1. freestanding HfO2 membrane with (110) faces and 5 cation layers, derived from the cubic Fm-3m polymorph, symmetry-restricted, without adsorbates: r²SCAN on r²SCAN+rVV10 geometries (remark: not checked against measurements) parent-crystal ΔE vs. bulk monoclinic (P21/c) 233.2 meV per cation
2. amorphous Si3N4 with surface densities of 4.3 NH2 and 4.3 NH per nm², dimethylbis(methylcyclopentadienyl)hafnium adsorbed on a full inhibitor layer of acetic acid (bound by AcOH + NH2* → C2H3O2* + NH3; 4.3 per nm²), less one molecule per cell,, lateral cell area: 1.16 nm²: rev-vdW-DF2//r²SCAN+rVV10 (remark: not checked against measurements; crowded by its periodic images; one patch of a glass that a learned potential made; the slab has a lower form) energy of molecular adsorption, with negative values meaning bound -0.84 eV